Computed values

Crystal	Case	Theory	Remark	Result
silver diffusion in bulk face-centered cubic rhodium	-	RPBE	the same calculation in r2SCAN missed its lab check	Ag–V pair migration energy (Rh sites) 1.70 eV
Ag diffusion along the coincidence interface of Rh(111) with Ti-terminated TiN(111)	matched at 16:13 surface cells, rotated by 13.9°, TiN strained by -0.4% and -0.4%	RPBE	the same calculation in r2SCAN missed its lab check; an idealized interface; metastable, as the host can rebuild around the defect	E_m of the substitutional Ag–Rh vacancy pair along [-101] 1.69 eV; E_m of the substitutional Ag–Rh vacancy pair along [1-21] 1.69 eV